First-principles data

DFT (PBE) gives NiCaSi₂O₆ (space group C2/c) a formation energy of -2.44 eV per atom.